Simulation summary

Sn₁₃Ge₄ [No. 227] was studied in DFT (r2SCAN), where its density ρ equals 4.86 g/cm3, its formation energy ΔE_cp relative to the most competing phases equals 56 meV atom⁻¹ and its cohesive energy equals 3.35 eV per atom.